r2SCAN run on BaO6PdPt (P312, no. 149) finished: total magnetic moment per atom = 0.00 μ_B/atom
r2SCAN run on Al2Co15La2 (R-3m, no. 166) finished: total magnetic moment per atom = 1.22 μ_B/atom
r2SCAN+U run on CdCrGaO4 (Imma, no. 74) finished: total magnetic moment per atom = 0.00 μ_B/atom
r2SCAN+U+rVV10 run on TlVF2 (R-3m) finished: total magnetic moment per atom = 0.00 μ_B/atom